Computed values

WC predicts that As2SeTe2 (No. 160) (remark: doubtful: it includes the strain energy of another functional's geometry) has an energy relative to the C2/m phase of -45.71 meV atom⁻¹.

PET-OMat-S (machine-learned potential) gives α-quartz SiO2 (P3221) (-0.8% biaxial strain in the (0001) plane) a strain energy per atom of 0.506 meV atom⁻¹ and a ⟨σ∥⟩ (tension positive) of -0.766 GPa.